[r²SCAN] Co4Mn3Si (I4/mmm), (116) slab: surface energy σ = 2.50 J/m²